We ran r2SCAN+U on Mn4SiO10 (space group P42/mnm) and found that its calculated band gap is 0.84 eV. When CaSi3S2 (space group R-3m) is calculated with r2SCAN meta-GGA, the calculated band gap is 1.00 eV. When Y2Fe3RhGe4 (space group P-4m2) is calculated with DFT (PBEsol), the calculated band gap is 0.00 eV. When Cr3OsO6F2 (space group P2_12_12) is calculated with HSE06 hybrid DFT, the calculated band gap is 1.87 eV. We ran r2SCAN meta-GGA on MnRu3 (space group P63/mmc) and found that its calculated band gap is 0.00 eV. We ran HSE06 hybrid DFT on KVMoO6 (space group Cm) and found that its calculated band gap is 4.18 eV. When BaPdO2 (space group Pnma) is calculated with HSEsol, the calculated band gap is 3.34 eV. When NbFe2 (space group I4/mmm) is calculated with r2SCAN+rVV10, the calculated band gap is 0.00 eV.